Simulation summary

DFT-r2SCAN gives MgPd$_5$Se [P4/mmm, #123] a free-carrier plasma energy without interband screening of 3.32 eV, a minimum unscreened plasma energy over polarizations of 3.04 eV, a −ε′/ε″ (633 nm) of 0.53, an α$_s$ (opaque sample) of 37 %, a luminous transmittance T$_{lum}$ for a 10 nm thin film of 25 % and a hyperbolic bandwidth of 0.00 eV.
r2SCAN+rVV10 gives BiBr$_3$ [C2/m, #12] a linear pressure coefficient of E$_g$ of -115 meV/GPa, a calculated volume deformation potential of the band gap a$_V$ of 1.36 eV, a calculated volume deformation potential of the minimum direct band gap of 1.36 eV and a bulk modulus of 11.8 GPa.